DFT results

Crystal	Case	Theory	Remark	Result
heavily lead-doped GaN (P63mc, 2.78% of the gallium replaced, 1.2×10²¹ dopant atoms/cm³)	periodic array of neutral dopants, at the undoped r2SCAN lattice, no spin-orbit coupling	HSE06 on r2SCAN geometries	not checked against measurements	calculated mean height above the valence band edge of the majority-spin impurity band in the forbidden gap 2.30 eV; calculated lowest energy of the dopant-induced majority-spin band in the gap, referenced to the top of the valence band 1.96 eV; calculated highest energy of the dopant-induced gap band in the majority spin channel with respect to the VBM 2.38 eV; occupied fraction of the impurity-derived majority-spin gap states 100 %; Pb site-projected character of the majority-spin impurity band (IB) within the bandgap 33 %; in-gap IB weight on the NN atoms of Pb (majority spin, ↑) 51 %
α-Ga₂O₃ (R-3c) with W at 3.12% of the Ga positions and a dopant density of 1.3 × 10²¹ /cm³	periodic array of neutral dopants, at the undoped r2SCAN lattice, site symmetry 3, no spin-orbit coupling	r²SCAN	not checked against measurements	calculated mean height above the valence band edge of the majority-spin impurity band in the forbidden gap 3.50 eV; calculated lowest energy of the dopant-induced majority-spin band in the gap, referenced to the top of the valence band 3.49 eV; calculated highest energy of the dopant-induced gap band in the majority spin channel with respect to the VBM 3.51 eV; occupied fraction of the impurity-derived majority-spin gap states 100 %; W site-projected character of the majority-spin impurity band (IB) within the bandgap 78 %; in-gap IB weight on the NN atoms of W (majority spin, ↑) 12 %